We ran ωB97M-V//PBE0-D3(BJ) on gaseous RhF4 and found that its energy of the broken-symmetry doublet relative to the quartet is 58.8 kJ/mol.
When gaseous WI3 is calculated with r²SCAN-D4//PBE0-D3(BJ), the energy of the BS doublet above the quartet is 47.0 kJ mol⁻¹.
When gaseous MoCl3 is calculated with r²SCAN-D4//PBE0-D3(BJ), the energy of the BS doublet above the quartet is 52.4 kJ mol⁻¹.
When gaseous Mo(acac)3 (acac: acetylacetonato) is calculated with ωB97M-V//PBE0-D3(BJ), the energy of the BS doublet above the quartet is 63.3 kJ mol⁻¹.
When gaseous RhBr2 is calculated with PBE0-D3(BJ), the energy of the BS doublet above the quartet is 32.6 kJ mol⁻¹.
When gaseous CrCl3 is calculated with PBE0-D3(BJ), the energy of the BS doublet above the quartet is 81.0 kJ mol⁻¹.
We ran ωB97M-V//PBE0-D3(BJ) on gaseous RuI (remark: spin-orbit coupling is treated only roughly) and found that its energy of the BS doublet above the quartet is 65.9 kJ mol⁻¹.
We ran r²SCAN-D4//PBE0-D3(BJ) on gaseous WBr3 and found that its energy of the BS doublet above the quartet is 43.6 kJ mol⁻¹.